Calculated properties

* GaTlSeTe (space group P3m1), -3.6% equibiaxial strain in (0001), other strain components zero: PBE+D3(BJ) (remark: doubtful) distance from Tl to its farthest first-shell neighbor 2.852 angstrom
* Tl3NbS2Se2 (space group Fmm2), -2.4% biaxial strain in the (001) plane: DFT-PBEsol distance from Tl to its farthest first-shell neighbor 4.010 angstrom, out-of-plane strain normal to (001) 1.500 %
* TlGaPAs (space group Pmm2), +1.5% biaxial strain in the (001) plane: DFT-PBEsol distance from Tl to its farthest first-shell neighbor 2.660 angstrom, out-of-plane strain normal to (001) -1.556 %